First-principles data

We ran r2SCAN on hexagonal ScCoAs [P-62m, #189] and found that its average volume of scandium atoms by Bader partitioning is 10.4 Å^3, its average volume of cobalt atoms by Bader partitioning is 14.0 Å^3 and its average volume of arsenic atoms by Bader partitioning is 20.9 Å^3.
When tetragonal Rh5Zn4Si [P4/mmm, #123] is calculated with r2SCAN, the average volume of rhodium atoms by Bader partitioning is 16.0 Å^3, the average volume of zinc atoms by Bader partitioning is 10.4 Å^3 and the average volume of silicon atoms by Bader partitioning is 9.4 Å^3.
We ran r2SCAN on monoclinic Sr2Ru2CP2 [C2/m, #12] and found that its average volume of strontium atoms by Bader partitioning is 18.2 Å^3, its average volume of ruthenium atoms by Bader partitioning is 18.1 Å^3, its average volume of carbon atoms by Bader partitioning is 13.8 Å^3 and its average volume of phosphorus atoms by Bader partitioning is 23.3 Å^3.
We ran r2SCAN on monoclinic Ba8IrPt2 [C2/m, #12] and found that its average volume of barium atoms by Bader partitioning is 46.3 Å^3, its average volume of iridium atoms by Bader partitioning is 47.6 Å^3 and its average volume of platinum atoms by Bader partitioning is 45.6 Å^3.